r2SCAN+U predicts that Ca2BiCrO6 (P21/m) has a largest spin moment within a sphere of 2.44 μB, a mean spin splitting in the top 1 eV of filled states of 0.013 eV, a mean spin splitting in the bottom 1 eV of empty states of 0.026 eV and a best other order less best altermagnet of 0.4 meV per magnetic atom. DFT-r2SCAN predicts that Rh6MnCr5 (Cmmm, no. 65) has a largest spin moment within a sphere of 3.70 μB. DFT-r2SCAN predicts that Ti2ZrScSb2 (I4mm, no. 107) has a largest spin moment within a sphere of 0.77 μB. DFT-r2SCAN predicts that Ni6FeMo2 (C2/m, no. 12) has a largest spin moment within a sphere of 2.47 μB. DFT-r2SCAN gives Al3RhFe2 (P4/mmm, no. 123) a largest spin moment within a sphere of 2.26 μB. DFT-r2SCAN predicts that Al5AgFe4 (P4/mmm, no. 123) has a largest spin moment within a sphere of 2.12 μB. r2SCAN+rVV10 predicts that FeNiSe2 (P-4m2, no. 115) has a largest spin moment within a sphere of 3.16 μB. DFT-r2SCAN predicts that Ti2Fe3Sb2 (R3m) has a largest spin moment within a sphere of 1.53 μB.